| Compound | Space group | Theory | Result |
|---|---|---|---|
| Ba$_2$O$_4$Rh | I4/mmm | r2SCAN | magnetization 0.12 T; DOS spin polarization at E$_F$ -85 % |
| Ir$_3$Ti$_5$ | P6$_3$/mcm | r2SCAN | magnetization 0.054 T; DOS spin polarization at E$_F$ -4 % |
| Ba$_2$EuTe$_3$ | P$\bar{3}$m1 | r2SCAN+rVV10 | magnetization 0.34 T; DOS spin polarization at E$_F$ 91 % |
| V6O11F | Pm | r2SCAN+U | magnetization 0.45 T |